{"compound": "gaseous Rh(allyl)3⁻", "system": "doublet, rearranged, anion of: tris(allyl)rhodium", "method": "ωB97X-D3(BJ)", "zero-point energy [eV]": 5.689}
{"compound": "H3PO4-promoted Si–O hydrolysis in water of Si(CH3)2(OH)-OSiH3 (a cluster model of low-k organosilicate glass)", "system": "3 added explicit waters, c(etchant) = 1 mol/L, along the associative path", "method": "LC-ωPBE-D3(BJ)/SMD//B3LYP-D4", "remark": "this method missed its lab check", "Gibbs energy of the reactant complex relative to the separated reactants (25 °C) [kJ/mol]": 19.7, "Gibbs energy of the first transition state relative to the separated reactants (Si-O forms and 2 H transfers, 25 °C) [kJ/mol]": 98.3, "Gibbs energy of the intermediate relative to the separated reactants (adduct, 25 °C) [kJ/mol]": 92.2, "Gibbs energy of the second transition state relative to the separated reactants (Si-O breaks and H transfer, 25 °C) [kJ/mol]": 92.8, "Gibbs energy of the product complex relative to the separated reactants (25 °C) [kJ/mol]": 21.5}
{"compound": "gaseous InS⁺", "system": "triplet, cation of: indium monosulfide", "method": "ωB97X-D3(BJ)", "In-S distance [Å]": 3.020}
{"compound": "clean GaP(001)-2×4 with mixed dimers", "system": "reaction AsH3(g) → AsH2* + H* (dissociative adsorption; AsH2 goes to the Ga atom and H to the P atom) at the two atoms of one dimer (bare Ga and bare P), 2.36 nm² cell", "method": "transition-state theory on RPBE//r2SCAN+rVV10", "remark": "r2SCAN+rVV10 missed its lab check on barriers", "log10 of the rate of crossing the barrier in s⁻¹ (from the gas at 1 Torr, per free site, 400 °C)": -2.4, "log10 of the rate of crossing the barrier in s⁻¹ (from the gas at 1 Torr, per free site, 550 °C)": -1.4, "log10 of the rate of crossing the barrier in s⁻¹ (from the gas at 1 Torr, per free site, 700 °C)": -0.6}
{"compound": "amorphous InGaZnO4 of low density (4.75 g/cm³)", "system": "O atom (neighbours Ga at 1.84 Å (which has 4 O), Zn at 2.02 Å (4 O), In at 2.09 Å (6 O)), defect-free, quenched sample 3, 1 eV broadening, energy scale calibrated to ZnO's measured peak", "method": "r2SCAN with a full core hole", "remark": "such values missed their lab check; a learned potential made the glass", "onset of the O K-edge absorption (where the cross-section reaches 0.25 Mb) [eV]": 531.71, "centroid of the O K-edge absorption (over 528 to 548 eV) [eV]": 538.69, "peak energy of the O K-edge absorption (1st of 4 peaks) [eV]": 533.1, "peak energy of the O K-edge absorption (2nd of 4 peaks) [eV]": 536.8, "peak energy of the O K-edge absorption (3rd of 4 peaks) [eV]": 540.3, "peak energy of the O K-edge absorption (4th of 4 peaks) [eV]": 544.8}
{"compound": "prereaction complex for gas-phase formation of IrH(NH2)Cl3 from IrCl3 and NH3 by oxidative addition (OA)", "system": "multiplicity = 3", "method": "ωB97X-D3(BJ)", "N-H distance (bond that the reaction breaks) [Å]": 1.02, "N-H Mayer bond order (bond that the reaction breaks)": 0.95, "Ir-N distance (bond that the reaction forms) [Å]": 2.11, "Ir-N Mayer bond order (bond that the reaction forms)": 0.55, "Ir-H distance (bond that the reaction forms) [Å]": 2.62, "Ir-H Mayer bond order (bond that the reaction forms)": 0.00}
{"compound": "Si28B6P4O75 model of BPSG with three B and two P for every 14 Si", "system": "reaction Si-O + H2 → Si-H + H-O of one molecule with one Si-O bond, lowest identified by screening such bonds", "method": "PBE0-D3(BJ) on r2SCAN+rVV10 geometries", "remark": "the same calculation in r2SCAN+rVV10 missed its lab check on reaction energies; the glass is a bond-switching model; includes a lasting rearrangement of the glass", "reaction energy (from the free gas and the empty glass, negative if favourable) [eV]": 0.40}
{"compound": "monoclinic Ga2O3", "system": "K replacing Ga, Wyckoff position 4i, 6-fold coordinated by O, average bond length 2.00 Å", "method": "HSE06 hybrid DFT", "remark": "a lower state may be missing", "zero phonon line (electron capture at charge -1) [eV]": 2.61, "relaxation energy (electron capture at charge -1) [eV]": 1.23, "mean phonon energy (electron capture at charge -1) [meV]": 56, "lower bound on the Huang Rhys factor (electron capture at charge -1)": 21.9, "classical barrier to nonradiative capture (electron capture at charge -1) [eV]": 0.39, "emission peak if radiative (electron capture at charge -1) [eV]": 1.38}
{"compound": "bare Cu(111)", "system": "C atom (bonded to 2 H, C and Ga; one of 3 alike) of intact adsorbed GaEt3, coverage 1.14 per nm²", "method": "PBEsol ΔSCF on r2SCAN+rVV10 geometries", "remark": "not checked against measurements", "core-level C 1s binding-energy shift (relative to C bonded to 2 H, C and Ga in gaseous GaEt3, after adding the adsorbate-free surface's work function) [eV]": -1.61}
{"compound": "pyrite-type PdSb2", "system": "relaxed using the r2SCAN functional", "method": "LAK + Boltzmann transport with a constant mean free path", "remark": "not checked against measurements", "transverse orbital magnetoresistance Δρ/ρ (averaged over three axes, with field times mean free path at 100 T nm) [%]": 3.7, "transverse orbital magnetoresistance Δρ/ρ (averaged over three axes, with field times mean free path at 1000 T nm) [%]": 120, "longitudinal orbital magnetoresistance Δρ/ρ (averaged over three axes, with field times mean free path at 100 T nm) [%]": 0.93, "longitudinal orbital magnetoresistance Δρ/ρ (averaged over three axes, with field times mean free path at 1000 T nm) [%]": 10}
{"compound": "Mo", "space_group": "Im-3m, cubic", "system": "F interstitial", "method": "r2SCAN meta-GGA", "relaxation volume (216-site supercell) [Å³]": 12.2, "distance from the defect atom to the nearest Mo atom [Å]": 2.04, "Bader charge of the F defect atom [e]": -0.82}
{"compound": "titanium silicide Ti5Si3", "space_group": "P6_3/mcm, hexagonal", "system": "Ru replacing Ti, most stable of the symmetry-inequivalent sites, chemical-potential limits from the pure elements or the onset of spontaneous vacancies, other compounds neglected", "method": "PBEsol on r2SCAN geometries", "remark": "not checked against measurements", "solution energy (Ti-rich, Ru from bulk Ru) [eV]": -0.03, "solution energy (Si-rich, Ru from bulk Ru) [eV]": -1.37}
{"compound": "the gas-phase dissociative electron attachment e⁻ + ZrCp2Me → ZrCpMe⁻ + Cp", "method": "r2SCAN-D4//ωB97X-D3(BJ)", "remark": "not checked against measurements; a ground state's spin is unsure", "thermochemical threshold energy at 0 K [eV]": 3.87}
{"compound": "Ni-terminated δ-Ni2Si(100) with Al substituted for one Ni atom 0.7 Å below the surface", "system": "unit cell with b < a < c, Al leaves the site during geometry optimization", "method": "rev-vdW-DF2", "remark": "this method missed its lab check on pure metals; the clean slab may be magnetic", "substitution energy (Al taken from solid Al, Ni returned to ferromagnetic solid Ni) [eV]": 0.10}
{"compound": "Ni_4 on α-cristobalite SiO2(101) with 4.9 F/nm²", "system": "unreacted on the surface", "method": "DFT (PBEsol)", "remark": "the same calculation in r2SCAN+rVV10 missed its lab check", "energy of the heaped or upright form less the flat-lying form [eV]": -0.87}
{"compound": "LiPt intermetallic", "space_group": "P-6m2, hexagonal", "method": "DFT (PBEsol)", "remark": "not checked against measurements", "Fermi surface area summed over both spins [Å⁻²]": 31.5, "mean Fermi velocity [×10⁵ m/s]": 9.30, "density of states at the Fermi level [states/(eV atom)]": 0.302}